Relaxed structures from a DFT study of perovskite BaZrO3 with 2 Al for Zr and 1 O vacancy in 8 formula units; lowest arrangement found, stress-free

They can include metastable forms, forms that only their symmetry keeps from distorting, and reference structures, such as a clean host or a free molecule. Many lattices were held, and may come from another functional. Learned potentials proposed many of the starting structures, and made any amorphous part.

A crystal, started in the perovskite structure (Al2Ba8Zr6O23), relaxed in PBEsol with the lattice free:
{"group": "Amm2", "cell": {"a": 8.329, "b": 11.572, "c": 11.582}, "sites": [["Al", "4c", 0.2834, 0, 0.2495], ["Ba", "2a", 0, 0, 0.0051], ["Ba", "2a", 0, 0, 0.4962], ["Ba", "2b", 0.5, 0, 0.0048], ["Ba", "2b", 0.5, 0, 0.4941], ["Ba", "4d", 0, 0.2474, 0.2498], ["Ba", "4e", 0.5, 0.2459, 0.2509], ["O", "2a", 0, 0, 0.7694], ["O", "2b", 0.5, 0, 0.2465], ["O", "2b", 0.5, 0, 0.7306], ["O", "4d", 0, 0.2426, 0.9892], ["O", "4e", 0.5, 0.2428, 0.5106], ["O", "8f", 0.2304, 0.1256, 0.6249], ["O", "8f", 0.2387, 0.1173, 0.133], ["O", "8f", 0.245, 0.1172, 0.3674], ["O", "8f", 0.2705, 0.1258, 0.8755], ["Zr", "4c", 0.2509, 0, 0.7503], ["Zr", "8f", 0.2486, 0.25, 0.0002]]}

A crystal, started in the perovskite structure (Al2Ba8Zr6O23), relaxed in r2SCAN+rVV10 with the lattice free:
{"group": "Amm2", "cell": {"a": 8.365, "b": 11.611, "c": 11.61}, "sites": [["Al", "4c", 0.2846, 0, 0.25], ["Ba", "2a", 0, 0, 0.0035], ["Ba", "2a", 0, 0, 0.4966], ["Ba", "2b", 0.5, 0, 0.004], ["Ba", "2b", 0.5, 0, 0.496], ["Ba", "4d", 0, 0.2466, 0.25], ["Ba", "4e", 0.5, 0.246, 0.2501], ["O", "2a", 0, 0, 0.7518], ["O", "2b", 0.5, 0, 0.2497], ["O", "2b", 0.5, 0, 0.7483], ["O", "4d", 0, 0.2493, 0.9991], ["O", "4e", 0.5, 0.2494, 0.501], ["O", "8f", 0.2423, 0.1167, 0.1333], ["O", "8f", 0.2428, 0.1167, 0.3667], ["O", "8f", 0.2488, 0.1256, 0.6244], ["O", "8f", 0.2523, 0.1256, 0.8757], ["Zr", "4c", 0.2507, 0, 0.7501], ["Zr", "8f", 0.2488, 0.25, 0.0001]]}

A crystal, started in the perovskite structure (Al2Ba8Zr6O23), relaxed in LDA with the lattice free:
{"group": "Amm2", "cell": {"a": 8.261, "b": 11.478, "c": 11.494}, "sites": [["Al", "4c", 0.283, 0, 0.2494], ["Ba", "2a", 0, 0, 0.0059], ["Ba", "2a", 0, 0, 0.4957], ["Ba", "2b", 0.5, 0, 0.0052], ["Ba", "2b", 0.5, 0, 0.4933], ["Ba", "4d", 0, 0.2474, 0.2497], ["Ba", "4e", 0.5, 0.2457, 0.251], ["O", "2a", 0, 0, 0.773], ["O", "2b", 0.5, 0, 0.246], ["O", "2b", 0.5, 0, 0.7271], ["O", "4d", 0, 0.2411, 0.9872], ["O", "4e", 0.5, 0.2414, 0.5125], ["O", "8f", 0.2265, 0.1256, 0.625], ["O", "8f", 0.2382, 0.1172, 0.1332], ["O", "8f", 0.2455, 0.1171, 0.3674], ["O", "8f", 0.2745, 0.1258, 0.8754], ["Zr", "4c", 0.2509, 0, 0.7503], ["Zr", "8f", 0.2486, 0.25, 0.0003]]}
